Calculated properties

| crystal | system | functional | remark | result |
|---|---|---|---|---|
| interstitial Fe at the SiO<sub>2</sub>/Si(001) interface, rough model | 1.69×10¹⁴/cm² | r2SCAN | a nearly equal site gives another shift; energies inside the oxide are probably several eV too high; an idealized interface; this method failed its lab check | energy relative to the main interface site (as an interstitial, in the interior of Si) -0.05 eV; energy relative to the main interface site (as an interstitial, in the interface) 0.00 eV; energy relative to the main interface site (as an interstitial, in the interior of SiO2) 2.74 eV; energy relative to the main interface site (in place of O, in the interior of SiO2) 2.75 eV |
| In_Si substitutional impurity at the NiSi<sub>2</sub>(111)∥Si(111) interface, type-B orientation | 1.95×10¹⁴/cm² | HSE06 | an idealized interface; the same calculation in r2SCAN failed its lab check | energy relative to the main interface site (in place of Si, in the interior of Si) 1.02 eV; energy relative to the main interface site (in place of Si, in the third atomic layer of Si) 0.99 eV; energy relative to the main interface site (in place of Si, in the first atomic layer of NiSi2) 0.00 eV; energy relative to the main interface site (in place of Si, in the interior of NiSi2) 0.00 eV |
| phosphorus replacing germanium at the interface between PtGe<sub>2</sub>(100) and Ge(001) | 1.55×10¹⁴/cm² | HSE06 | the contact is strongly strained; a lone dopant may differ; an idealized interface; the same calculation in r2SCAN failed its lab check | energy relative to the main interface site (in place of Ge, in the interior of Ge) 1.17 eV; energy relative to the main interface site (in place of Ge, in the third atomic layer of Ge) 0.49 eV; energy relative to the main interface site (in place of Ge, in the first atomic layer of PtGe2) 0.00 eV; energy relative to the main interface site (in place of Ge, in the interior of PtGe2) 0.24 eV |
| H interstitial at the Au(001)/GaAs(001) interface | 1.56×10¹⁴/cm² | HSE06 | a lone dopant may differ; an idealized interface; the same calculation in r2SCAN failed its lab check on Si and Ge | energy relative to the main interface site (as an interstitial, in the interior of GaAs) 1.65 eV; energy relative to the main interface site (as an interstitial, in the interface) 0.00 eV; energy relative to the main interface site (as an interstitial, in the interior of Au) 0.52 eV |
| In in place of Si at the interface of ZrSi2(010) on Si(001) | 1.69×10¹⁴ per cm² | r2SCAN | the contact is strongly strained; an idealized interface; this method failed its lab check | energy relative to the main interface site (in place of Si, in the third atomic layer of ZrSi2) 0.16 eV; energy relative to the main interface site (in place of Si, in the interior of ZrSi2) -0.42 eV |
| Si in place of Ga or In at the interface of TiN(001) on In0.5Ga0.5As(001) | 1.44×10¹⁴ per cm² | HSE06 | a nearly equal site gives another shift; an idealized interface; the same calculation in r2SCAN failed its lab check on Si and Ge | energy relative to the main interface site (in place of In, in the interior of In0.5Ga0.5As) 0.47 eV; energy relative to the main interface site (in place of In, in the fourth atomic layer of In0.5Ga0.5As) 0.03 eV; energy relative to the main interface site (in place of Ga, in the second atomic layer of In0.5Ga0.5As) 0.00 eV |
| cadmium occupying the gallium site at the boundary between the InAs layer and the underlying GaSb(001) | 1.33×10¹⁴/cm² | HSE06 | - | energy relative to the main interface site (in place of Ga, in the interior of GaSb) 0.04 eV; energy relative to the main interface site (in place of Ga, in the fourth atomic layer of GaSb) 0.03 eV; energy relative to the main interface site (in place of Ga, in the second atomic layer of GaSb) 0.00 eV |
| Sb in place of N at the interface of AlN on GaN(0001) | 2.85×10¹⁴ per cm² | r2SCAN | - | energy relative to the main interface site (in place of N, in the interior of GaN) 0.00 eV; energy relative to the main interface site (in place of N, in the sixth atomic layer of GaN) 0.00 eV; energy relative to the main interface site (in place of N, in the fourth atomic layer of GaN) 0.00 eV; energy relative to the main interface site (in place of N, in the second atomic layer of GaN) 0.00 eV; energy relative to the main interface site (in place of N, in the interior of AlN) 2.08 eV |
| Al<sub>0.5</sub>Ga<sub>0.5</sub>As on GaAs(001) with Cu incorporated interstitially at the interface | 1.56×10¹⁴/cm² | r2SCAN | - | energy relative to the main interface site (as an interstitial, in the interior of GaAs) 0.23 eV; energy relative to the main interface site (as an interstitial, in the interface) 0.00 eV; energy relative to the main interface site (as an interstitial, in the interior of Al0.5Ga0.5As) -0.01 eV |
| N in place of Ge or Si at the interface of PtSi(110) on Si0.5Ge0.5(111) | 1.25×10¹⁴ per cm² | HSE06 | another sort of site lies lower; an idealized interface; the same calculation in r2SCAN failed its lab check | energy relative to the main interface site (in place of Ge, in the interior of Si0.5Ge0.5) 2.49 eV; energy relative to the main interface site (in place of Ge, in the third atomic layer of Si0.5Ge0.5) 1.77 eV; energy relative to the main interface site (in place of Si, in the first atomic layer of PtSi) 0.00 eV; energy relative to the main interface site (as an interstitial, in the interface) -1.03 eV; energy relative to the main interface site (in place of Si, in the interior of PtSi) 3.88 eV |
| Fe_Al or Fe_Ga at the Al<sub>0.25</sub>Ga<sub>0.75</sub>N/GaN(0001) interface | 2.85×10¹⁴/cm² | HSE06 | - | energy relative to the main interface site (in place of Ga, in the interior of GaN) 0.02 eV; energy relative to the main interface site (in place of Ga, in the first atomic layer of GaN) 0.01 eV; energy relative to the main interface site (in place of Ga, in the second atomic layer of Al0.25Ga0.75N) 0.00 eV; energy relative to the main interface site (in place of Ga, in the interior of Al0.25Ga0.75N) 0.00 eV |
| Al in place of Si at the interface of TiSi(101) on Si(001) | 1.69×10¹⁴ per cm² | HSE06 | an idealized interface; the same calculation in r2SCAN failed its lab check | energy relative to the main interface site (in place of Si, in the interior of Si) 1.43 eV; energy relative to the main interface site (in place of Si, in the third atomic layer of Si) 0.90 eV; energy relative to the main interface site (in place of Si, in the first atomic layer of Si) 0.00 eV; energy relative to the main interface site (in place of Si, in the interior of TiSi) 1.01 eV |
| S in place of Ge or Si at the interface of NiSi0.5Ge0.5(010) on Si0.5Ge0.5(001) | 1.62×10¹⁴ per cm² | r2SCAN | a lone dopant may differ; an idealized interface; this method failed its lab check | energy relative to the main interface site (in place of Ge, in the interior of Si0.5Ge0.5) 1.56 eV; energy relative to the main interface site (in place of Si, in the interior of Si0.5Ge0.5) 1.74 eV; energy relative to the main interface site (as an interstitial, in the interior of Si0.5Ge0.5) 1.80 eV; energy relative to the main interface site (in place of Ge, in the seventh atomic layer of Si0.5Ge0.5) 1.48 eV; energy relative to the main interface site (in place of Ge, in the third atomic layer of Si0.5Ge0.5) 1.01 eV; energy relative to the main interface site (in place of Ge, in the first atomic layer of Si0.5Ge0.5) 0.19 eV |
| Ga in place of Si at the interface of PtSi(001) on Si(001) | 0.84×10¹⁴ per cm² | r2SCAN | an idealized interface; this method failed its lab check | energy relative to the main interface site (in place of Si, in the interior of Si) 1.19 eV; energy relative to the main interface site (in place of Si, in the seventh atomic layer of Si) 1.18 eV; energy relative to the main interface site (in place of Si, in the third atomic layer of Si) 0.86 eV; energy relative to the main interface site (in place of Si, in the first atomic layer of Si) 0.23 eV; energy relative to the main interface site (in place of Si, in the second atomic layer of PtSi) 0.00 eV; energy relative to the main interface site (in place of Si, in the fourth atomic layer of PtSi) 0.03 eV |
| Si→S substitution at the PtSi(001)/Si(001) junction interface | 0.84×10¹⁴/cm² | r2SCAN | another sort of site lies lower; an idealized interface; this method failed its lab check | energy relative to the main interface site (in place of Si, in the interior of PtSi) 2.56 eV; energy relative to the main interface site (in place of Pt, in the interior of PtSi) 2.47 eV |
| O as an interstitial at the interface of PtSi(110) on Si0.5Ge0.5(111) | 1.25×10¹⁴ per cm² | HSE06 | another sort of site lies lower; an idealized interface; the same calculation in r2SCAN failed its lab check | energy relative to the main interface site (as an interstitial, in the interior of Si0.5Ge0.5) 0.99 eV; energy relative to the main interface site (as an interstitial, in the interface) 0.00 eV; energy relative to the main interface site (as an interstitial, in the interior of PtSi) 3.34 eV |
| magnesium occupying the gallium site at the boundary between the InAs layer and the underlying GaSb(001) | 1.33×10¹⁴/cm² | r2SCAN | - | energy relative to the main interface site (in place of Ga, in the interior of GaSb) 0.05 eV; energy relative to the main interface site (in place of Ga, in the eighth atomic layer of GaSb) 0.05 eV; energy relative to the main interface site (in place of Ga, in the fourth atomic layer of GaSb) 0.05 eV; energy relative to the main interface site (in place of Ga, in the second atomic layer of GaSb) 0.00 eV |
| O as an interstitial at the interface of NiSi(212) on Si(001) | 1.69×10¹⁴ per cm² | r2SCAN | another sort of site lies lower; the contact is strongly strained; an idealized interface; this method failed its lab check | energy relative to the main interface site (as an interstitial, in the interior of Si) 0.80 eV; energy relative to the main interface site (as an interstitial, in the interface) 0.00 eV; energy relative to the main interface site (as an interstitial, in the interior of NiSi) 3.25 eV; energy relative to the main interface site (in place of Ni, in the interior of NiSi) 2.25 eV |
| Ga in place of Ge or Si at the interface of C49-TiSi2(010) on Si0.5Ge0.5(001) | 1.62×10¹⁴ per cm² | HSE06 | a nearly equal site gives another shift; an idealized interface; the same calculation in r2SCAN failed its lab check | energy relative to the main interface site (in place of Si, in the interior of Si0.5Ge0.5) 0.93 eV; energy relative to the main interface site (in place of Si, in the third atomic layer of Si0.5Ge0.5) 0.43 eV; energy relative to the main interface site (in place of Si, in the first atomic layer of Si0.5Ge0.5) 0.02 eV; energy relative to the main interface site (in place of Ge, in the first atomic layer of Si0.5Ge0.5) 0.00 eV; energy relative to the main interface site (in place of Si, in the interior of C49-TiSi2) 0.39 eV |
| thallium substituted for germanium or silicon at the interface of Si<sub>0.5</sub>Ge<sub>0.5</sub> grown on Si(111) | 1.95×10¹⁴/cm² | r2SCAN | the alloy is an ordered stand-in | energy relative to the main interface site (in place of Si, in the interior of Si) 0.20 eV; energy relative to the main interface site (in place of Si, in the sixth atomic layer of Si) 0.19 eV; energy relative to the main interface site (in place of Si, in the third atomic layer of Si) 0.18 eV; energy relative to the main interface site (in place of Si, in the first atomic layer of Si) 0.13 eV; energy relative to the main interface site (in place of Ge, in the first atomic layer of Si0.5Ge0.5) 0.04 eV; energy relative to the main interface site (in place of Si, in the first atomic layer of Si0.5Ge0.5) 0.03 eV |
| B in place of Si at the interface of CoSi2(111) on Si(111), type B | 1.95×10¹⁴ per cm² | r2SCAN | another sort of site lies lower; the contact is strongly strained; a lone dopant may differ; an idealized interface; this method failed its lab check | energy relative to the main interface site (in place of Co, in the interior of CoSi2) -0.22 eV; energy relative to the main interface site (in place of Si, in the interior of CoSi2) 0.64 eV |
| nitrogen replacing silicon at the interface between MoSi<sub>2</sub>(110) and Si(001) | 1.12×10¹⁴/cm² | r2SCAN | another sort of site lies lower; an idealized interface; this method failed its lab check | energy relative to the main interface site (in place of Si, in the first atomic layer of Si) 0.25 eV; energy relative to the main interface site (in place of Si, in the first atomic layer of MoSi2) 0.00 eV; energy relative to the main interface site (in place of Si, in the interior of MoSi2) 3.54 eV; energy relative to the main interface site (in place of Mo, in the interior of MoSi2) 3.37 eV; energy relative to the main interface site (as an interstitial, in the interior of MoSi2) 3.33 eV |
| gallium replacing germanium at the interface between NiGe(212) and Ge(001) | 1.55×10¹⁴/cm² | r2SCAN | the contact is strongly strained; an idealized interface; this method failed its lab check | energy relative to the main interface site (in place of Ge, in the interior of Ge) 0.53 eV; energy relative to the main interface site (in place of Ge, in the seventh atomic layer of Ge) 0.51 eV; energy relative to the main interface site (in place of Ge, in the third atomic layer of Ge) 0.25 eV; energy relative to the main interface site (in place of Ge, in the second atomic layer of Ge) 0.08 eV; energy relative to the main interface site (in place of Ge, in the first atomic layer of Ge) 0.17 eV; energy relative to the main interface site (in place of Ge, in the second atomic layer of NiGe) 0.00 eV |
| Sn_Al or Sn_Ga at the Al<sub>0.25</sub>Ga<sub>0.75</sub>N/GaN(0001) interface | 2.85×10¹⁴/cm² | r2SCAN | - | energy relative to the main interface site (in place of Ga, in the interior of GaN) -0.03 eV; energy relative to the main interface site (in place of Ga, in the fifth atomic layer of GaN) -0.01 eV; energy relative to the main interface site (in place of Ga, in the third atomic layer of GaN) 0.00 eV; energy relative to the main interface site (in place of Ga, in the first atomic layer of GaN) 0.04 eV; energy relative to the main interface site (in place of Ga, in the second atomic layer of Al0.25Ga0.75N) 0.06 eV; energy relative to the main interface site (in place of Al, in the interior of Al0.25Ga0.75N) 0.11 eV |
| H_i at the CoSi<sub>2</sub>(001)/Si<sub>0.5</sub>Ge<sub>0.5</sub>(001) interface | 1.62×10¹⁴/cm² | r2SCAN | a nearly equal site gives another shift; the contact is strongly strained; an idealized interface; this method failed its lab check | energy relative to the main interface site (as an interstitial, in the interior of Si0.5Ge0.5) 1.12 eV; energy relative to the main interface site (as an interstitial, in the interface) 0.00 eV; energy relative to the main interface site (as an interstitial, in the interior of CoSi2) -0.04 eV |
| selenium occupying the nitrogen site at the boundary between the AlN layer and the underlying GaN(0001) | 2.85×10¹⁴/cm² | r2SCAN | - | energy relative to the main interface site (in place of N, in the interior of GaN) -0.03 eV; energy relative to the main interface site (in place of N, in the sixth atomic layer of GaN) -0.01 eV; energy relative to the main interface site (in place of N, in the fourth atomic layer of GaN) 0.00 eV; energy relative to the main interface site (in place of N, in the second atomic layer of GaN) 0.10 eV; energy relative to the main interface site (in place of N, in the first atomic layer of AlN) 0.54 eV; energy relative to the main interface site (in place of N, in the interior of AlN) 0.87 eV |
| antimony replacing silicon at the interface between ZrSi(001) and Si(111) | 1.95×10¹⁴/cm² | r2SCAN | the contact is strongly strained; an idealized interface; this method failed its lab check | energy relative to the main interface site (in place of Si, in the interior of Si) 0.96 eV; energy relative to the main interface site (in place of Si, in the sixth atomic layer of Si) 0.93 eV; energy relative to the main interface site (in place of Si, in the third atomic layer of Si) 0.72 eV; energy relative to the main interface site (in place of Si, in the second atomic layer of Si) 0.48 eV; energy relative to the main interface site (in place of Si, in the first atomic layer of Si) 0.00 eV; energy relative to the main interface site (in place of Si, in the first atomic layer of ZrSi) 0.58 eV |
| SiO<sub>2</sub>/Si(001):In_Si, interface site, abrupt model | 1.69×10¹⁴/cm² | HSE06 | energies inside the insulator are largely the cost of charging the slab; an idealized interface; this method failed its lab check | energy relative to the main interface site (in place of Si, in the interior of Si) 0.11 eV; energy relative to the main interface site (in place of Si, in the third atomic layer of Si) 0.00 eV |
| sulfur replacing silicon at the interface between Er<sub>3</sub>Si<sub>5</sub>(0001) and Si(111) | 1.3×10¹⁴/cm² | r2SCAN | a lone dopant may differ; an idealized interface; this method failed its lab check | energy relative to the main interface site (in place of Si, in the interior of Er3Si5) -0.69 eV |
| B in place of Si at the interface of PtSi(001) on Si(001) | 0.84×10¹⁴ per cm² | HSE06 | another sort of site lies lower; an idealized interface; the same calculation in r2SCAN failed its lab check | energy relative to the main interface site (in place of Si, in the interior of Si) 0.83 eV; energy relative to the main interface site (in place of Si, in the third atomic layer of Si) 0.48 eV; energy relative to the main interface site (in place of Si, in the first atomic layer of Si) 0.00 eV; energy relative to the main interface site (in place of Si, in the interior of PtSi) 1.04 eV |
| B in place of Ga at the interface of InAs on GaSb(001) | 1.33×10¹⁴ per cm² | HSE06 | - | energy relative to the main interface site (in place of Ga, in the interior of GaSb) 0.00 eV; energy relative to the main interface site (in place of Ga, in the fourth atomic layer of GaSb) 0.00 eV; energy relative to the main interface site (in place of Ga, in the second atomic layer of GaSb) 0.01 eV |
| germanium replacing silicon at the interface between type-A NiSi<sub>2</sub>(111) and Si(111) | 1.95×10¹⁴/cm² | r2SCAN | an idealized interface; this method failed its lab check | energy relative to the main interface site (in place of Si, in the interior of Si) 0.01 eV; energy relative to the main interface site (in place of Si, in the sixth atomic layer of Si) 0.01 eV; energy relative to the main interface site (in place of Si, in the third atomic layer of Si) 0.01 eV; energy relative to the main interface site (in place of Si, in the second atomic layer of Si) 0.00 eV; energy relative to the main interface site (in place of Si, in the first atomic layer of Si) 0.02 eV; energy relative to the main interface site (in place of Si, in the first atomic layer of NiSi2) 0.23 eV |